According to HSE06 on r²SCAN+rVV10 geometries, ZrO₂ with the monoclinic P21/c structure, Sb acceptors on 12.5% of the cation sublattice, O-site vacancies (3.12%) providing charge compensation (stress-free, Zr₂₈Sb₄O₆₂ SQS supercell, one configuration) (remark: not checked against measurements) has a highest occupied level relative to that of the polar Pca2_1 phase, aligned at the anions of 0.14 eV and a conduction band minimum relative to that of the polar Pca21 phase (aligned at the anions) of -0.25 eV.
According to optB88-vdW//rev-vdW-DF2, an adlayer of CH3 on Al-terminated RuAl(100) (1.07 nm² cell) (remark: not checked against measurements) has an average adsorption energy per adsorbate at a coverage of 0.9 nm⁻² (negative if bound) of -2.38 eV, an average adsorption energy per adsorbate at a coverage of 2.8 nm⁻² (negative if bound) of -2.36 eV, an average adsorption energy per adsorbate at a coverage of 5.6 nm⁻² (negative if bound) of -2.33 eV, an average adsorption energy per adsorbate at a coverage of 6.5 nm⁻² (negative if bound) of -2.28 eV, an average adsorption energy per adsorbate at a coverage of 7.4 nm⁻² (negative if bound) of -2.23 eV and an average adsorption energy per adsorbate at a coverage of 8.4 nm⁻² (negative if bound) of -2.15 eV.